## SiHMe3 adsorbed on fluorinated bixbyite Y2O3(111), with 3.1 bridging F per nm², coverage 0.52 per nm², intact
r2SCAN+rVV10 results
shortest bond length between an H atom of the adsorbate and an Y atom of the surface: 2.70 Å
maximum change in Si–H bond length upon adsorption: 0.017 Å